DFT results

crystal & symmetry & case & method & electron band mass [m0] \\
\hline
Ca4PdO6 & R-3c, no. 167 & under biaxial strain of -3.6% in the (0001) plane, other dimensions fixed & r2SCAN & 1.66 \\
PbZnS2 & P-6m2, no. 187 & - & rev-vdW-DF2 & 0.26 \\